amorphous In-Ga-Zn oxide (In:Ga:Zn = 3:1:2), In atom (bonded to 6 O; 3.98 Å from the defect) at an O vacancy (charge 0; the missing O was bonded to 1 In, 1 Ga and 2 Zn; nearest metals Ga at 1.7 Å, Zn at 1.8 Å, Zn at 1.9 Å, In at 2.6 Å and Ga at 3.3 Å); HSE06 on r2SCAN geometries (remark: such values missed their lab check, which had only other elements; a learned potential made the glass); ¹¹⁵In quadrupole coupling C_Q (eQV_zz/h): 294 MHz
lone Mo ad-atom on Ag(111); PBEsol (remark: the same calculation in r2SCAN+rVV10 missed its lab check on barriers); activation energy for adatom hopping along the easiest direction: 0.037 eV
α-quartz SiO2 in P3221, N on O's site next to interstitial Cu, charge +2, spin 1, about C1 symmetry, nucleus: Cu with 1 N at 1.85 Å and 2 O at 1.91 to 2.21 Å, part of the defect, 1.85 Å from the atom with the most spin; HSE06 (remark: transition-metal guests' couplings missed their lab check; the orbital term is left out, and may be large); ⁶³Cu anisotropic hyperfine constant b (A∥ = a + 2b): 140 MHz
V_O near the a-Al2O3/a-In3GaZn2O8 interface, 5.2 Å into the amorphous In3GaZn2O8 from interface 2, at a site bonded to 2 In + 2 Zn; TASK (remark: one site in one model; a lower structure may be missing; the same calculation in HSE06 missed its lab check); effective Hubbard correlation energy U of the defect at charge +1: -1.15 eV
(0001) surface of β-Si3N4 with 6.0 OH and 6.0 NH groups per square nanometre, dichlorobis(cyclopentadienyl)hafnium adsorbed, 1.50 nm² cell; transition-state theory on rev-vdW-DF2//r2SCAN+rVV10 (remark: not checked against measurements; the slab has a lower form); activation energy of non-dissociative desorption at 250 °C (Arrhenius): 0.53 eV; base-10 logarithm of the rate constant for desorption of the intact molecule in s⁻¹ at 150 °C: 11.4; base-10 logarithm of the rate constant for desorption of the intact molecule in s⁻¹ at 250 °C: 12.6
aqueous-phase hydrolysis of the Ge-Si linkage by water in the Ge(GeH3)(SiH3)(OH)-SiH3 cluster representing SiGe, 3 further explicit waters, in pure water, direct path with no adduct; ωB97M-V/C-PCM//B3LYP-D4 (remark: this method missed its lab check); ΔG_RC relative to isolated reactants (T = 25 °C): 16.0 kJ mol⁻¹; ΔG_TS vs. isolated reactants (Ge–O formation + Ge–Si scission + H transfer, T = 25 °C): 169.8 kJ mol⁻¹; Gibbs free energy of the product complex relative to the separated reactants at 25 °C: 5.4 kJ mol⁻¹
uncovered (111) face of rhodium, C atom (in C2H5Zn; bonded to 2 H, C and Zn) of the adsorbed product of the step ZnEt2 → ZnEt* + Et*, coverage 1.01 per nm²; RPBE ΔSCF on r2SCAN+rVV10 geometries (remark: not checked against measurements; the product may have lower forms); core-level C 1s binding-energy shift (relative to C bonded to 2 H, C and Zn in gaseous ZnEt2, after adding the adsorbate-free surface's work function): -1.47 eV
ZrCl4 adsorbed on the bare (0001) facet of Ru, coverage 0.99 per nm², intact; vdW-DF2; shortest adsorbate–surface Zr–Ru distance: 2.47 Å